| crystal | symmetry | method | calculated band gap with spin-orbit coupling [eV] |
|---|---|---|---|
| LaAu₅Ge₂ | Immm, #71 | r2SCAN meta-GGA | 0.00 |